| crystal | symmetry | case | method | remark | result |
|---|---|---|---|---|---|
| InGa3Se3S | P3m1 | I on the Se site (site 1 of 3), 1 in 12 | PBE+D3 | doubtful: the moment doesn't fit the electron count, so bands are partly filled on this k-mesh | total spin magnetic moment of the cell 0.558 μB; highest spin moment of any atom 0.083 μB |
| Mo4S3Te5 | P3m1 | Sb substituting for Te (site 1 of 5), 1 in 15 | DFT-LDA | doubtful | total spin magnetic moment of the cell 0.000 μB; highest spin moment of any atom 0.000 μB |
| Si2N2O | Cmc21 | Sb substituting for Si, 1 in 12 | LAK | - | total spin magnetic moment of the cell 1 μB; highest spin moment of any atom 0.225 μB |
| boron subphosphide (B6P) | R-3m | neutral P-site vacancy, 28-atom cell | DFT-LDA | doubtful: the moment doesn't fit the electron count, so bands are partly filled on this k-mesh | total spin magnetic moment of the cell 0.889 μB; highest spin moment of any atom 0.555 μB |
| BiSb3SeTe5 | Cm | neutral Sb vacancy (site 3 of 3), 30-atom cell | r²SCAN+D3(BJ) | doubtful: the moment doesn't fit the electron count, so bands are partly filled on this k-mesh | total spin magnetic moment of the cell 0.778 μB; highest spin moment of any atom 0.082 μB |
| K2SnGeSb2 | P3m1 | Bi on the Sn site (site 1 of 2), 1 in 8 | r²SCAN+D3(BJ) | doubtful | total spin magnetic moment of the cell 0.352 μB; highest spin moment of any atom 0.034 μB |
| MgCd2ZnS4 | P3m1 | Fe on the Zn site, 1 in 4 | optB88-vdW | doubtful | total spin magnetic moment of the cell 4 μB |
| InS | - | Ge substituting for In in a sheet, 5.56% Ge | GGA-PBEsol | doubtful: the moment doesn't fit the electron count, so bands are partly filled on this k-mesh | total spin magnetic moment of the cell 0.500 μB; highest spin moment of any atom 0.058 μB |